Simulation summary

When an O atom (bonded to O and Si of the surface) of adsorbed atomic O on amorphous SiO2 surface with F at an areal density of 4.1 atoms/nm² (coverage 0.69 per nm²) is calculated with r²SCAN ΔSCF on r²SCAN+rVV10 geometries (remark: its lab check passed, but had no case like this; one small patch, and a learned potential made the glass; the surface is metastable, as it has a lower form; a bond of the surface opens), the ΔBE_initial(O 1s) vs. substrate peak is 1.28 eV.
When the band of the bend of CH bonded to two C and Co (the 6th highest in wavenumber of 6 such; 4 modes per cell) at the reacting site after the step CoCp(CO)2 → Co(C5H5)(CO)* + CO* on bare Ir(111) (1.0 nm² cell) is calculated with DFT (PBEsol) (remark: not checked against measurements; the product may have lower forms), the IR intensity per cell with the field normal to the surface is 28 km/mol.
We ran r2SCAN meta-GGA on Be_i migration in cubic O3Y2 (space group Ia-3, No. 206) (path: the lowest for long-range travel, charge +2) (remark: not checked against measurements) and found that its Em is 2.02 eV.
We ran RPBE on rescaled r²SCAN geometries on a self-supporting film (orientation (110), thickness 0.62 nm) of cobalt silicide (CoSi) (space group P213, No. 198) (12 atomic layers, both faces Si-terminated and cut 0.58 Å above the next Co/Si layer, with 3.7 N atoms/nm² adsorbed in an ordered layer on the top face) (remark: not checked against measurements) and found that its energy of adsorption per nitrogen atom from 1/2 N2, negative when bound, neglecting zero-point vibrations is 0.47 eV.
When ZrO2 in the tetragonal P42/nmc structure with Zn replacing 3.12% of the cations, charge-balanced by vacancies on 1.56% of the O sites (clamped to the polar phase's (001) plane at 0% biaxial strain, in its own lowest orientation, one quasi-random Zr31ZnO63 cell) is calculated with r²SCAN+rVV10 (remark: this method missed its lab check), the relative energy (polar Pca2_1 film = 0) is 18.2 meV per formula unit.
When a Ca–Mn defect pair (CaGa–MnGa) in wurtzite GaN (charge -1, spin 2, about Cs symmetry, nucleus: Ga with 4 N at 1.91 to 1.97 Å, 3.22 Å from the atom with the most spin, mean of 2 alike) is calculated with HSE06 hybrid DFT (remark: the isotropic part lacks core polarization), the smallest-magnitude principal value of the ⁶⁹Ga hyperfine tensor is 22.8 MHz, the intermediate-magnitude principal value of the ⁶⁹Ga hyperfine tensor is 23.3 MHz and the ⁶⁹Ga principal hyperfine coupling constant (largest in magnitude) is 27.8 MHz.
When lone hafnium adatom on suspended monolayer 1H-MoSe2 with one oxygen dopant replacing an Se atom of the upper face (at its deepest site) is calculated with r²SCAN+rVV10 (remark: at its deepest site the atom has taken the place of one Mo, which it pushed off; a lower state that displaces an atom of the sheet isn't counted), the out-of-plane position relative to the sheet centre plane is -0.54 Å, the Hf Bader charge is 1.80 e, the Hirshfeld atomic spin moment, Hf is 0.00 μ_B, the net spin moment is 0.0 μ_B, the nearest-neighbor Hf–O distance is 2.25 Å and the nearest-neighbor Hf–Se distance is 2.54 Å.
When a free-standing 0.92 nm diameter [10-10] nanowire of Al3Ir (space group P63/mmc) (32 atoms per repeat, as Al24Ir8, 300 K, current along the wire) is calculated with PBEsol on rescaled r²SCAN geometries (remark: not checked against measurements; partly reconstructed from the ideal cut), the ballistic conductance Gb is 3.16 G₀, the ballistic conductance per unit cross-sectional area is 0.371 ×10¹⁵ S/m², the specific ballistic conductance (G/A) divided by its bulk value is 1.40 and the conductivity normalised by its bulk value at the same constant τ is 0.696.
When the gas-phase dissociation CrO2H(NMe2)⁺ (rearranged) → Cr(O)H(NMe2)⁺ + O is calculated with ωB97M-V//ωB97X-D3(BJ) (remark: not checked against measurements; unsure, as CCSD(T) disagrees; the double hybrid and the other functionals disagree; spin-contaminated), the energy change on dissociation at 0 K is 6.40 eV.
We ran DFT-LDA on monoclinic (P21/c) Hf0.75Zr0.25O2 with Ti on 3.12% of the cation sites (stress-free, one quasi-random Hf23Zr8TiO64 cell) (remark: not checked against measurements) and found that its pseudocubic lattice parameter, shortest axis is 5.048 Å, its pseudocubic lattice parameter bpc, with apc ≤ bpc ≤ cpc is 5.143 Å and its long-axis lattice parameter of the pseudocubic cell is 5.215 Å.
We ran PBEsol ΔSCF on r²SCAN geometries on a Ca–F defect pair (CaHf–FO) in baddeleyite-type HfO2 (charge -1, on the O site with 3 Hf at 2.04 to 2.14 Å, atom: Hf with 6 O at 2.03 to 2.22 Å and 1 F at 2.09 Å, 2.1 Å from the defect) (remark: such values missed their lab check, which had only other elements; the frozen core may make Hf's shifts 10 to 20% too large) and found that its Hf 4f core-level binding energy shift from the defect-free crystal is 0.10 eV.
We ran r²SCAN+rVV10 on an unsupported (100) thin film of β-phase (C2/m) Ga2O3 with a thickness of 6 cation layers (indexed on a 12.2 × 3.0 × 5.8 Å cell, 2×1 cell, bare, doped with 1 Sn for Ga and 1 N for O per 35 Å² cell, dopants in the outermost cation layer) (remark: not checked against measurements; the k-mesh can miss a band edge) and found that its ionization energy (IE) on the side nearer the dopant atoms is 6.36 eV, its IP (far surface) is 6.26 eV, its electron affinity of the surface near the dopants is 4.55 eV, its surface electron affinity on the side of the slab furthest from the dopant atoms is 4.45 eV and its theoretical bandgap energy (counting any surface states) is 1.81 eV.
We ran r2SCAN meta-GGA on an extra B atom in amorphous Ta39Al14N47 (relaxed from the largest voids, mean over sites) (remark: this method missed its lab check; a learned potential made the glass; some hops don't start from their lowest state; single hops understate the barrier to diffusion) and found that its minimum migration energy for one hop is 1.14 eV and its E_sol at the saddle point of the easiest hop, referenced to bulk B is 2.00 eV.
When a S–H defect pair (S_C–H_i) in C (space group Fd-3m, No. 227) (charge 0, Cs symmetry, local vibrational mode: the 3rd highest of 3, a bend or wag of H across its bond to S) is calculated with RPBE at r²SCAN's lattice, the harmonic vibrational frequency is 1785 cm⁻¹.
When a Cl atom (bonded to W, and to Cu of the surface; one of 2 alike) of intact adsorbed WCl5 on uncovered (111) face of copper (coverage 1.14 per nm²) is calculated with r²SCAN ΔSCF on r²SCAN+rVV10 geometries (remark: not checked against measurements; may be in another magnetic state), the Cl 2p3/2 binding energy shift relative to Cl bonded to H in gas-phase HCl (work function of the adsorbate-free surface added) is -4.79 eV, the Cl 2p3/2 BE shift, initial-state part (adsorbate-free surface WF added, reference: Cl bonded to H in gas-phase HCl) is 0.52 eV and the Cl 2p3/2 BE shift due to final-state effects, referenced to Cl bound to H in HCl vapor (WF of the adsorbate-free surface added to the BE) is -5.31 eV.
We ran r2SCAN meta-GGA on InGaZnO4 (R3m) containing 1.4×10²¹ cm⁻³ of Ta_Zn defects (11.1% of Zn sites) (crystal with Ga and Zn in separate layers, periodic array of neutral dopants, at the undoped r2SCAN lattice, site symmetry m, no spin-orbit coupling) (remark: not checked against measurements; another form is close in energy, and other methods may prefer it) and found that its Fermi energy EF above the conduction-band minimum (CBM) is 1.828 eV.
When bond-breaking attack by aqueous H2O2, whose O–O bond stays intact, on the Al–O bond of the Al-silicate model cluster Al(OH)2(H2O)–OSi(OH)3 (3 further explicit waters, etchant at 1 mol/L, a path on which the metal first binds the new group) is calculated with r²SCAN-D4/SMD//B3LYP-D4 (remark: this method missed its lab check; includes the metal's uptake of water; the metal may hold too few waters; forms with a further bridge, which can be much lower, were left out), the free energy of the H-transfer transition state TS3 relative to the isolated reactants at 25 °C is 15.6 kJ/mol.
When the etch step *Zn + *OH + HF(g) + H2O(g) → *Zn-F + H2O(g) + H2O(g) (HF turning OH into H2O, with H2O as the proton's relay) on hydroxylated wurtzite ZnO(0001) (5.6 nm⁻² bridging OH) (1.08 nm² cell) is calculated with r²SCAN+rVV10 (remark: other bonds change too; the polar slab has an unscreened field; the saddle covers only a later part of the step; charges from the smooth valence density), the Bader effective charge of the reacting F atom at the reaction's saddle point is -0.81 e.
When [Mn(C2H5NO2)(OH)(H2O)4]²⁺(aq) (octahedral, quintet, ligand bound by 1 carboxyl O, protonated at amine N; ligand, in any protonation state: glycinate) is calculated with ωB97M-V/SMD//B3LYP-D4 with no outer waters, the highest occupied orbital eigenvalue εH is -10.834 eV, the E_LUMO (possibly a diffuse state) is -1.271 eV, the solvation energy ΔE_solv in implicit solvent is -917.8 kJ/mol and the dipole moment about the center of mass is 19.30 D.
When an H atom (neighbours Ga at 1.55 Å (which has 3 O); nearest O at 2.47 and 2.66 Å) at an O vacancy holding one H (charge +1; as H on metal; the missing O was bonded to 3 Ga; nearest metals Ga at 1.8 Å, Ga at 2.1 Å, Ga at 2.9 Å, Ga at 3.1 Å and Ga at 3.7 Å) in amorphous Ga-Zn mixed oxide with a molar Ga-to-Zn ratio of 5:1 is calculated with HSE06 on r²SCAN geometries (remark: such values missed their lab check, which had only other elements; a learned potential made the glass; includes a lasting rearrangement of the glass), the electric quadrupole coupling constant C_Q of the ²H nucleus is 0.076 MHz and the quadrupolar asymmetry parameter ηQ is 0.07.
When TiRuP (space group P-62m) ((0001) top surface, current along [11-20], single crystal with fully diffuse surfaces) is calculated with RPBE + a Boltzmann size-effect model (remark: not checked against measurements; its bulk resistivity comes from a calculation that missed its lab check; the phonons aren't converged; the lattice has imaginary phonons at 295 K in one or more functionals; the mean free path is too short for Boltzmann transport to be reliable), the square-wire resistivity at 295 K and 5 nm linewidth is 863 μΩ cm, the square-wire resistivity at 295 K and 10 nm linewidth is 830 μΩ cm and the square-wire resistivity at 295 K and 20 nm linewidth is 815 μΩ cm.
When interstitial O in amorphous In-Ga-Zn oxide (In:Ga:Zn = 10:1:1) (at a site where it rests at charge 0 as a peroxide ion, with O bonded to In at 2.17 Å, In at 2.21 Å, and O bonded to In at 2.16 Å, In at 2.24 Å) is calculated with HSE06 hybrid DFT (remark: a learned potential made the glass; not checked against measurements, and a related check on crystals missed; the RPA puts such levels lower in energy; one site in one model; includes a lasting rearrangement of the glass), the (0/-2) level's depth below the conduction band minimum is 0.24 eV.
When a Zn atom (bonded to 4 O; 3.10 Å from the defect) at an O vacancy (charge +2; the missing O was bonded to 1 In and 3 Zn; nearest metals Zn at 2.2 Å, Zn at 2.4 Å, Zn at 2.4 Å, In at 2.6 Å and Zn at 3.1 Å) in amorphous In-Zn mixed oxide with a molar In-to-Zn ratio of 1:3 is calculated with r2SCAN meta-GGA (remark: such values missed their lab check; a learned potential made the glass; the sign means little, as η is near 1), the ⁶⁷Zn NQCC (C_Q) is 20.4 MHz and the quadrupolar asymmetry parameter ηQ is 0.99.
We ran HSE06 hybrid DFT on a F–vacancy defect pair (FO–VO) in α-Al2O3 (net spin 0 μB at charge -1 and 1 μB at charge -2) (remark: the same atoms are lower as another defect; from an extrapolated curve; such barriers missed their lab check, and real ones can be far lower) and found that its Marcus barrier for conduction-band electron capture by the -1 charge state is 0.25 eV.
We ran r²SCAN on HSE06 geometries on Fe at an interstitial site (Fe_i) in zinc-blende AsGa (charge +1, spin 3/2, about C3v symmetry, nucleus: As with 4 Ga at 2.39 to 2.46 Å, 5.01 Å from the atom with the most spin) (remark: the isotropic part lacks core polarization; in a test radical the isotropic part was over 25% off the all-electron value) and found that its A_iso(⁷⁵As) is 5.96 MHz and its axial component T of the As-75 hyperfine tensor (A∥ = a_iso + 2T) is 1.22 MHz.
We ran DFT-LDA on Hf0.5Zr0.5O2 in the tetragonal P42/nmc structure with Ga replacing 12.5% of the cations, charge-balanced by vacancies on 3.12% of the O sites (clamped to the polar phase's (001) plane at +2% biaxial strain, in its own lowest orientation, one quasi-random Hf14Zr14Ga4O62 cell) (remark: the same calculation in r2SCAN+rVV10 missed its lab check; the polar phase is strongly distorted; the tetragonal cell is distorted, and is tetragonal only on average) and found that its relative energy (polar Pca2_1 film = 0) is -17.6 meV per formula unit.
When the reaction NiCl2(PMe3)* + PMe3(g) → NiCl2(PMe3)2* at a top Ni atom (originally bonded to 5 O) on adsorbate-free NiO(100) (1.38 nm² cell) is calculated with r²SCAN+rVV10 (remark: not checked against measurements), the ΔE_uptake of the ligand is -0.83 eV.
We ran r2SCAN meta-GGA on Ti diffusion along the coincidence interface of Mo(110) with Si-terminated 3C-SiC(111) (matched at 6:5 surface cells, rotated by 19.5°, SiC strained by 2.3% and 0.2%) (remark: this method missed its lab check; an idealized interface; may depend on the cell's width) and found that its activation energy Q for diffusion parallel to [-111], incl. any defect formation is 2.98 eV, its activation energy Q for diffusion parallel to [1-12], incl. any defect formation is 2.98 eV, its activation energy in the easiest direction minus the bulk value is -1.58 eV and its difference between grain-boundary and bulk activation energies plus segregation energy (lowest-barrier direction) is -1.77 eV.
We ran PBEsol on r²SCAN geometries on Ta-site Ca (CaTa) in tantalum silicide (TaSi2) (space group P6222, No. 180) (remark: not checked against measurements) and found that its dissolution energy of Ca with elemental bulk Ca and Ta as reference states is 2.64 eV.
When one Ne atom in amorphous Al3O3N (at one cell's bottleneck, centred 1.84 Å from the nearest atom of the undisturbed glass, closest contact Ne to Al 2.04 Å) is calculated with r²SCAN on r²SCAN+rVV10 geometries (remark: not checked against measurements; a learned potential made the glass; bonds of the glass change; what the saddle joins is unconfirmed; the barrier is only a lower bound for its path), the bottleneck energy of the easiest permeation path through the glass, relative to the permeant in vacuum is 3.05 eV and the bottleneck energy of the easiest diffusion path through the glass, relative to the most stable site is 2.30 eV.
We ran r2SCAN meta-GGA on brittle cleavage along a (100) sheet of Au solutes occupying Mo lattice sites in Mo (space group Im-3m, No. 229) (2.52 Au per nm² or 1 per 4 primitive cells of the plane, neutral cell, cut between atomic planes 1.58 Å apart, with Au in the crystal before cleaving) (remark: r2SCAN probably overstates the clean faces' magnetism) and found that its net Bader charge of gold is -1.14 e, its shortest Au-Mo interatomic distance is 2.793 Å and its expansion perpendicular to the sheet is 0.02 Å.
When sulfur trapped by the nickel vacancy in Ni2Al3 intermetallic (space group P-3m1, No. 164) (S next to 7 Al, including the vacancy's formation, S taken from H2S with release of H2, removed Ni referred to the pure element) is calculated with r²SCAN+rVV10 on rescaled r²SCAN geometries (remark: not checked against measurements), the dissolution energy neglecting zero-point vibrations is 2.11 eV and the ΔE_sol (with r2SCAN ZPE correction) is 2.02 eV.